Simulation summary

Within r2SCAN+rVV10, a single In adatom at a type-A step edge (square microfacet) of Os(0001) is found to have a distance to the nearest Os atom (at the step's foot) of 2.84 Å, a Bader charge (at the step's foot) of 0.45 e and a magnitude of its Hirshfeld spin moment (at the step's foot) of 0.00 μB.